First-principles data

compound	system	functional	remark	result
gas-phase dissociation Mn(OH)(acac) → Mn(acac) + OH	acac: acetylacetonato	PBE0-D3(BJ)//ωB97X-D3(BJ)	not checked against measurements	bond dissociation energy (BDE) at 0 K 4.23 eV
clean Si(001)-2×1, strained by −1.5% in its plane	neutral As atom on Si's site, 2.29 nm² cell	r2SCAN+rVV10	a carrier lies partly on the slab's underside	change in the cell's outward dipole (with As in the sixth atomic layer, from the slab with As in the ninth atomic layer) 0.28 e Å